Simulation summary

| Formula | Symmetry | Method | Lowest optical phonon at the zone centre (negative if imaginary) [cm⁻¹] |
|---|---|---|---|
| arsenic(III) selenide (As₂Se₃) | #164 | rev-vdW-DF2 | 64.76 |